Calculated properties

According to r2SCAN+rVV10, a single Ag adatom on Al(111) under 1.5% of biaxial compression has a d(ad–Al), shortest, most stable site of 2.59 angstrom, a height above the topmost atom of the clean surface at the most stable adsorption site of 1.95 angstrom, a size of the adatom's Hirshfeld spin moment at its lowest-energy binding site of 0.00 μ_B and a ΔE(hcp − fcc) of 0.012 eV.